First-principles data

Within transition-state theory on r2SCAN+rVV10, the reaction Ru(EtCp)2 → C14H17Ru* + H* (by C-H scission; Ru(EtCp)2 = bis(ethylcyclopentadienyl)ruthenium) on bare TiC(100) (1.21 nm² cell, gas at 10 Pa) (remark: this method missed its lab check on sticking probabilities; crowded by its periodic images; the product can fall back, so it assumes a further step that takes 1 s; with estimated vibrations) is found to have a log10 of the net rate per site in s⁻¹ at 150 °C, ignoring competing reactions of -11.5, a log10 of the net rate per site in s⁻¹ at 250 °C, ignoring competing reactions of -12.0, a log10 of the net rate per site in s⁻¹ at 350 °C, ignoring competing reactions of -12.3 and a log10 of the net rate per site in s⁻¹ at 450 °C, ignoring competing reactions of -12.5.

The reaction N-H* + Hf(NMe2)4 → N-Hf(NMe2)3* + HNMe2 (Hf(NMe2)4 = tetrakis(dimethylamido)hafnium) at a full inhibitor layer of (3-aminopropyl)triethoxysilane (bound by APTES → SiC9H22NO3* + H*; 1.7 per nm²), less one molecule per cell, on a-Si₃N₄ slab terminated by NH₂ (4.3 nm⁻²) and NH (4.3 nm⁻²) (1.16 nm² cell, gas at 10 Pa) was studied in transition-state theory on optB88-vdW//r2SCAN+rVV10 (remark: not checked against measurements; its edge-sharing tetrahedra may be unusually reactive; one patch of a glass that a learned potential made; the slab has a lower form; with estimated vibrations), where its log10 of the net rate per site in s⁻¹ at 150 °C, ignoring competing reactions equals 2.0, its log10 of the net rate per site in s⁻¹ at 250 °C, ignoring competing reactions equals 0.1 and its log10 of the net rate per site in s⁻¹ at 350 °C, ignoring competing reactions equals -1.2.

Bis(cyclopentadienyl)nickel adsorbed on amorphous SiO₂ with 4.1 OH/nm² (1.45 nm² cell) was studied in rev-vdW-DF2//r2SCAN+rVV10 (remark: not checked against measurements; one patch of a glass that a learned potential made; the slab has a lower form), where its molecular adsorption energy (negative if bound) equals -0.77 eV.

Trichloro(propyl)silane adsorbed on amorphous HfO2 with 6.7 OH per nm² (1.19 nm² cell, gas at 10 Pa) was studied in transition-state theory on ωB97M-V//r2SCAN+rVV10 (remark: not checked against measurements; includes a rearrangement of the surface; one patch of a glass that a learned potential made), where its log10 of the equilibrium fractional coverage of the molecular (non-dissociated) precursor state at 250 °C, ignoring its reactions equals -5.9.